First-principles data

Within rev-vdW-DF2, Si3H8 adsorbed on Si-terminated IrSi(011) (axes b < a < c) precovered with 7.6 Si per nm² (surface cell area 1.57 nm²) is found to have a Si–H bond distance in the adsorbate of 1.50 angstrom and an intra-adsorbate Si–Si bond length of 2.36 angstrom.
a vacant Si site near the interface between a SiO2 overlayer and Si0.75Ge0.25(110) constrained to the in-plane lattice of Si (depth in Si0.75Ge0.25 = 6.5 Å relative to interface 2, first-shell neighbours 2×Ge, 2×Si) was studied in DFT (r2SCAN) (remark: one site in one model; one charge is only metastable; a nearby site is lower; a lower state of another sort isn't counted; the defect moves or rebonds away from this site; the same calculation in HSE06 missed its lab check), where its energy of the -2/-3 transition level relative to the valence-band edge of Si0.75Ge0.25 equals 0.89 eV.
MoOCl3* → MoCl3* + O* on Mo(110) already carrying 10.7 × 10¹⁴ NH/cm² (surface cell area 1.12 nm²) was studied in rev-vdW-DF2 (remark: this method missed its lab check on clean surfaces' barriers; the layer rearranges into a higher form than its reference, and a lower one may exist; it may split as it lands; further bonds break past the saddle), where its activation energy (E_a) relative to the adsorbed reactant state equals 1.20 eV.
Within r2SCAN ΔSCF on r2SCAN+rVV10 geometries, a surface Hf atom (bonded to 5 O, and to F of the adsorbate; 0.9 Å below the adsorbate-free surface's top heavy atom; one of 2 alike) beside reacted XeF2 (split into Xe (on Hf) and 2 × F (on Hf)) on clean m-HfO2(001) (0.95 nm⁻² coverage) (remark: its lab check passed, but had no case like this; the surface is metastable, as it has a lower form; other products may be lower; less sure for a transition metal in a compound) is found to have a Hf 4f7/2 CLS relative to the substrate component of -0.17 eV, an initial-state contribution to the Hf 4f7/2 core-level shift relative to the substrate peak of -0.38 eV and a final-state (screening) contribution to the Hf 4f7/2 binding energy shift from the substrate line of 0.21 eV.
Within HSE06 ΔSCF on r2SCAN+rVV10 geometries, an O atom (bonded to P, and to Ti of the surface) of intact adsorbed BuPO3H2 on OH-terminated anatase TiO2(001) (4.7 terminal OH nm⁻²) (0.78 nm⁻² coverage) (remark: not checked against measurements; the real surface's full reconstruction is left out) is found to have a core-level O 1s binding-energy shift (relative to O bonded to P in gaseous BuPO3H2) of 0.36 eV.
the reaction SiHCl3* → SiHCl2* + Cl* on Si-terminated CoSi2(111) precovered with 9.0 Cl per nm² (1.12 nm² cell) was studied in rev-vdW-DF2 (remark: this method missed its lab check on clean surfaces' barriers; the surface itself rearranges; the layer rearranges into a higher form than its reference, and a lower one may exist; the barrier may be too high, as the path starts above the reactants' lowest state; the saddle has no imaginary mode on a rigid slab; may include a further rebuilding of the surface; the saddle is mainly another motion than the bond's breaking), where its reverse E_a relative to isolated adsorbed products equals 1.86 eV.
the bimolecular gas-phase O-transfer step from Co(CH2CHCH2)(CO)2 + N2O to CoO(CH2CHCH2)(CO)2 + N2 was studied in r2SCAN-D4//ωB97X-D3(BJ) (remark: the same calculation in ωB97M-V missed its lab check on transition metals' reaction enthalpies; a species has a lower, rearranged form), where its enthalpy change of the reaction at 298 K equals -42.4 kJ mol⁻¹.
the formation of Mo(N(CH3)2)F4 and SiH3F from MoF5 and SiH3N(CH3)2 by gas-phase ligand exchange was studied in PW6B95-D3(BJ)//ωB97X-D3(BJ) (remark: not checked against measurements), where its enthalpy change of the reaction at 298 K equals -135.5 kJ mol⁻¹.